Calculated properties

Formula, Symmetry, Case, Method, Remark, Result
"hydroxylated wurtzite ZnO(0001), with 5.6 bridging OH per nm²", -, "surface O atom (bonded to 2 H and Zn; donating an H bond to F, donating an H bond to O; 0.6 Å above the adsorbate-free surface's top heavy atom) beside reacted ClF3 (split into ClF2 (on O and Zn) and F (on Zn)), coverage 0.92 per nm²", HSE06 ΔSCF on r2SCAN+rVV10 geometries, "its lab check passed, but had no case like this; the slab has an unscreened polarization field; the slab's own field lowers the top's lines by roughly 0.2 eV against the substrate's; other products may be lower", "O 1s core ionization energy (relative to the vacuum level of the surface with no adsorbate, calibrated using one experimental peak) 536.31 eV; O 1s core-level shift with respect to the substrate line 3.20 eV"
first transition state in the aqueous cleavage of the Si-Si bond of SiF3-SiF3 (a cluster model of silicon) by HF, -, "3 further explicit waters, etchant at 1 mol/L, associative path; at this point: Si-F forms and H transfer", ωB97M-V/SMD//B3LYP-D4, -, Si-Si WBO (bond to leaving group) 0.84; IAO partial charge of the central Si 1.62 e; IAO charge q(Si) of the leaving atom 1.61 e; Wiberg bond index of the forming Si–F bond 0.15
ZB InP, -, "beryllium-phosphorus pair (Be_{In}–P_{In}), charge -1, Cs symmetry, atom: the defect's P, with 4 P as neighbours", r²SCAN, further local modes may be missing; the cell may be too small, highest local vibrational mode (LVM) frequency with only this atom allowed to move 270 cm-1; Einstein-oscillator wavenumber ν̃_E for one atom vibrating along its second-stiffest axis in an otherwise rigid lattice 260 cm-1; lowest principal Einstein frequency of the atom with the rest of the lattice held fixed 239 cm-1
monoclinic HfO2, P21/c, "Lu on Hf's site next to interstitial Cu, charge +1, spin 1/2, about C1 symmetry, nucleus: O with 1 Cu at 1.92 Å and 3 Hf at 2.14 to 2.21 Å, 1.92 Å from the atom with the most spin", HSE06, -, p-projected spin magnetization within the atom's PAW sphere 0.077 electrons
amorphous In-Ga-Zn oxide (In:Ga:Zn = 2:3:1), -, "Zn atom (bonded to 4 O; 3.74 Å from the defect) at interstitial H (charge +1; as a hydroxyl; nearest metals Ga at 2.6 Å, Ga at 2.6 Å, In at 2.7 Å, Zn at 2.8 Å and Ga at 2.8 Å)", r²SCAN, such values missed their lab check; a learned potential made the glass; includes a lasting rearrangement of the glass, C_Q (e²qQ/h) of ⁶⁷Zn 27.3 MHz; EFG asymmetry parameter η 0.85
"SiH2Cl2* → SiH2Cl* + Cl* over RuSi(110) in the CsCl structure type, Ru/Si-terminated, carrying 6.2 CO/nm²", -, 0.97 nm² cell, RPBE//rev-vdW-DF2, the surface itself rearranges, reverse activation barrier from the separately adsorbed products 0.97 eV
GaP, F-43m, "in shear on (111) along [-1-12], other stresses relaxed", r²SCAN, -, strain normal to the shear plane at 35% shear strain 4.1 %
AlAs (F-43m) with Se on 6.25% of the As sites (1.4×10²¹ cm⁻³), -, "periodic array of neutral dopants, at the undoped r2SCAN lattice, no spin-orbit coupling", LAK on r2SCAN geometries, the same calculation in HSE06 missed its lab check, calculated doping-induced band gap change between the host-like band edges 0.054 eV
TaB2, P6/mmm, Bi on Ta's site, RPBE on r2SCAN geometries, not checked against measurements, "Bi impurity formation energy, referenced to bulk Bi and bulk Ta 8.18 eV"
CuCl(110), -, "ligand transfer Cl* + Zn(CH3)2 → CH3* + ZnCl(CH3), which hands CH3 to a top Cu atom (originally bonded to 3 Cl), 1.60 nm² cell", r2SCAN+rVV10, "the whole slab distorted, so it may not be the real surface", zero-point correction to the activation barrier from the adsorbed state -0.02 eV; ZPVE correction to the saddle-point energy relative to isolated reactants 0.02 eV; ΔZPE_ads (before reaction) 0.04 eV
monoclinic O2Zr, "P2_1/c, no. 14", "nitrogen-nitrogen pair (N_{O}–N_{O}), charge +3, spin 1/2, on the O site with 3 Zr at a mean 2.09 Å and the O site with 3 Zr at a mean 2.09 Å, about C1 symmetry, nucleus: O with 4 Zr at 2.05 to 2.34 Å, 3.64 Å from the atom with the most spin", HSE06, -, isotropic ¹⁷O hyperfine constant A_iso -3.95 MHz; uniaxial hyperfine constant b of the oxygen-17 nucleus (A∥ = a + 2b) -1.82 MHz; ¹⁷O quadrupole coupling constant 0.85 MHz; EFG asymmetry parameter η 0.07; Voronoi atomic spin population ρ 0.012 electrons; site-projected net spin of s character (PAW sphere) 0.001 electrons
"diamond(111), with one H on each top C atom", -, "ordered monolayer of the alkyne C10H18 (C-H* + R-C≡CH → C-CH=CHR*, R = octyl), 5.21 molecules per nm², 2 per cell", rev-vdW-DF2, this kind of calculation missed its lab check; such changes were mostly too negative, "work function change upon coating (vacuum level shift, no band bending) -0.41 eV"
clean (0001) surface of cobalt, -, "N atom (bonded to H, C and N) of intact adsorbed 1,2,4-triazole, coverage 1.19 per nm²", RPBE ΔSCF on r2SCAN+rVV10 geometries, "its lab check passed, but had no case like this", "N 1s binding energy (referenced to the Fermi level, calibrated to one measured line) 401.05 eV"
SeZn, "F-43m, no. 216", "Na substituting for Zn at the Zn core of a 30° Shockley partial, Burgers vector 1/6⟨112⟩, line along ⟨110⟩, glide plane (111), core structure: glide set, unreconstructed, one defect per 16.0 Å of line", r²SCAN, -, "shortest interatomic distance to Na at the core in charge state -1 2.68 Å; net atomic charge of Na at the dislocation core from Löwdin population analysis, charge state -1 0.62 e; distance of the lowest-energy site from the dislocation core centre, charge state -1 0.3 Å; Voronoi excess volume, before segregation, of its most favourable core site at charge -1 14.5 %"
Rh, "Fm-3m, no. 225", "Al_Rh-H_i pair, 108-site supercell, 2.12 Å apart, sharing 4 host neighbours, H beside 5 Rh", r²SCAN, -, d_min(H-Rh) 1.82 Å
reaction SiH3Cl* → SiH2Cl* + H* on Si-terminated IrSi(011) (axes b < a < c) precovered with 5.1 F per nm², -, 1.57 nm² cell, r2SCAN+rVV10//rev-vdW-DF2, the same calculation in rev-vdW-DF2 missed its lab check on clean surfaces' barriers; any barrier to entering the layer is left out, "Ea,app (from the gas-phase reactant) -0.64 eV"
β-Ga2O3, -, "aluminum-calcium pair (Al_{Ga}–Ca_{Ga}), charge 0, spin 1/2, on the Ga site with 6 O at a mean 2.00 Å and the Ga site with 6 O at a mean 2.00 Å, about C1 symmetry, nucleus: O with 2 Ga at 1.87 to 1.88 Å and 1 Al at 1.90 Å, 2.6 Å from the atom with the most spin", HSE06, -, p-projected spin magnetization within the atom's PAW sphere 0.066 electrons
gaseous Ta(NtBu)(OH)2, -, name: (tert-butylimido)dihydroxotantalum, G0W0@ωB97X-D3(BJ)//ωB97X-D3(BJ), not checked against measurements, "binding energy of the occupied level numbered 1 from the HOMO, degenerate sets counted once 7.4 eV; binding energy of the occupied level numbered 2 from the HOMO, degenerate sets counted once 9.0 eV; binding energy of the occupied level numbered 3 from the HOMO, degenerate sets counted once 9.2 eV; binding energy of the occupied level numbered 4 from the HOMO, degenerate sets counted once 11.8 eV; binding energy of the occupied level numbered 5 from the HOMO, degenerate sets counted once 12.0 eV; binding energy of the occupied level numbered 6 from the HOMO, degenerate sets counted once 12.1 eV"
4H-CSi, -, "interstitial nitrogen (N_{i}), 4H polytype, charge -1, no free-carrier scattering, 1e20 defects/cm³, averaged over directions", HSE06 (partly with r2SCAN force constants) + T-matrix and Boltzmann transport, "the same calculation in r2SCAN missed its lab check on dopants that give free carriers; the defect's scattering is probably a little low; from a small supercell, whose images affect the defect strongly", κph at room temperature for a 20 nm phonon-boundary scattering length 25.9 W/m·K; κph at room temperature for a 100 nm phonon-boundary scattering length 55.5 W/m·K; κph at room temperature for a 1000 nm phonon-boundary scattering length 92.8 W/m·K
gaseous CrO2(OEt)2, -, name: diethoxodioxochromium, G0W0@ωB97X-D3(BJ)//ωB97X-D3(BJ), not checked against measurements, "binding energy of the occupied level numbered 13 from the HOMO, degenerate sets counted once 15.1 eV; binding energy of the occupied level numbered 14 from the HOMO, degenerate sets counted once 16.3 eV; binding energy of the occupied level numbered 15 from the HOMO, degenerate sets counted once 16.3 eV; binding energy of the occupied level numbered 16 from the HOMO, degenerate sets counted once 16.7 eV; binding energy of the occupied level numbered 17 from the HOMO, degenerate sets counted once 16.8 eV; binding energy of the occupied level numbered 18 from the HOMO, degenerate sets counted once 20.7 eV"
gas-phase dissociation Ti(C5Me5)H3 → TiH3 + C5Me5, -, -, B2GP-PLYP-D3(BJ)//ωB97X-D3(BJ), not checked against measurements, dissociation energy at 0 K 4.27 eV
amorphous In-Ga-Zn oxide (In:Ga:Zn = 3:1:1), -, O atom (of those within 4 Å) whose 1s level changes most at an O vacancy holding one H (charge -1; with two electrons trapped on metals), HSE06 on r2SCAN geometries, such values missed their lab check; a learned potential made the glass; most sites may ionize in a larger cell; some sites aren't minima in HSE06; some sites include a lasting rearrangement of the glass; most sites are probably less stable than at charge +1, "mean ¹⁷O abs(C_Q), 4 sites bonded to 3 In 4.63 MHz; absolute value of C_Q(¹⁷O), averaged over the 3 sites with 3 In + 1 Ga coordination 2.42 MHz; absolute value of C_Q(¹⁷O), averaged over the 5 sites with 3 In + 1 Zn coordination 2.77 MHz; mean ¹⁷O abs(C_Q), 3 sites bonded to 4 In 2.53 MHz"
non-crystalline MgSiO3, -, one H2O molecule, transition-state theory on r2SCAN on r2SCAN+rVV10 geometries, "not checked against measurements; a learned potential made the glass; may hold only below about 10^-10 Pa; for the intact gas, which may also react with the glass; uncertain by an order of magnitude or more; a real film may be far more permeable; in some cells a lower path may be missing, or one of the path's saddles is unconfirmed, so the barrier may be too low, or the gas reacts beyond the saddle, or the top is approximate, as no saddle converged", "median log10 gas permeability over 5 cells (mol·m⁻¹·s⁻¹·Pa⁻¹, dilute limit, 25 °C) -41.8"
CoSi, "P2_13, no. 198", "isolated 0.62 nm thick (110) slab, 12 atomic layers, both faces Si-terminated and cut 0.58 Å above the next Co/Si layer, with 3.7 O atoms/nm² adsorbed in an ordered layer on the top face", r²SCAN, "magnetic here, unlike the bulk, perhaps spuriously; functionals differ widely on its moments", DOS at EF per conductor atom 0.0999 states/(eV atom)
"dissociation of adsorbed CH2NH2 into adsorbed CH2 and NH2 on the (101) surface of θ-CuAl2, Al/Cu-terminated", -, -, RPBE//rev-vdW-DF2, -, activation energy (Ea) relative to the adsorbed reactant state 1.26 eV
N-decorated V_O near the interface between the (001) face of monoclinic HfO2 and amorphous SiO2, -, 1.5 Å into the monoclinic HfO2 from interface 1, HISS, one site in one model; a lower state of another sort isn't counted; includes a wider rearrangement of the stack; not checked against measurements, binding energy (positive if bound) relative to a free N atom (Fermi level at the VBM of monoclinic HfO2) 6.56 eV
cristobalite-like GeSe2, "I-42d, no. 122", platinum dopant on a germanium site (Pt_{Ge}), r2SCAN+rVV10, -, "net atomic charge of Pt from Bader analysis, defect charge state +1 0.09 e; net atomic charge of Pt from Bader analysis, defect charge state -1 0.05 e; net atomic charge of Pt from Bader analysis, defect charge state -2 -0.03 e; net atomic charge of Pt from Bader analysis, defect charge state -3 0.08 e; net atomic charge of Pt from Bader analysis, defect charge state -4 0.11 e"
H/Au(100) with 8.9 H atoms nm⁻² adsorbed on the originally clean surface, -, "reaction H(g) → H(surface), 1.34 nm² cell", r2SCAN+rVV10, this method missed its lab check, average reaction energy from zero to this coverage -2.31 eV
the gas-phase ligand exchange GeH4 + SiH2I2 → GeH3I + SiH3I, -, -, PBE0-D3(BJ)//ωB97X-D3(BJ), not checked against measurements, molar reaction enthalpy ΔrH at T = 298 K 2.3 kJ/mol
nitrogen substituting for oxygen together with added fluorine near the amorphous Al2O3/amorphous InGaZnO4 interface, -, 2.5 Å into the amorphous InGaZnO4 from interface 1, HISS, one site in one model; a metastable level in HSE06; the same calculation in HSE06 missed its lab check, (0/-1) charge transition level above the VBM of amorphous InGaZnO4 2.06 eV
a-InGaZnO (In:Ga:Zn = 10:1:1), -, "O atom (neighbours In at 2.12 Å (which has 6 O), In at 2.15 Å (5 O), In at 2.20 Å (6 O), In at 2.27 Å (5 O)), defect-free, quenched sample 7", HSE06 ΔSCF on r2SCAN geometries, not checked against measurements; a learned potential made the glass, XPS chemical shift ΔEb of the O 1s level relative to its mean in the defect-free film -0.09 eV
scission of surface-bound SiH(CH3)3 into surface-bound SiH(CH3)2 and CH3 on Ru(0001) predosed with O to 9.8 atoms/nm², -, 1.02 nm² cell, optB88-vdW//rev-vdW-DF2, "the same calculation in rev-vdW-DF2 missed its lab check on clean surfaces' barriers; the barrier may be too high, as the path starts above the reactants' lowest state; the layer rearranges into a higher form than its reference, and a lower one may exist; DFT didn't follow the whole path", activation energy (Ea) relative to the adsorbed reactant state 1.72 eV